First-principles data

With Hartree-Fock, we obtain for KNa2Cu3P2 in R-3m a theoretical electronic band gap of 7.12 eV.

With EV93, we obtain for MgAsPN4 in Cc (remark: doubtful) a m$_h$* (harmonic average over directions) of 1.849 m_e.